compound & symmetry & method & V/N [Å^3/atom] \\
\hline
Be$_{3}$HgTe$_{7}$Zn$_{3}$ & R3m & PBEsol & 26.3 \\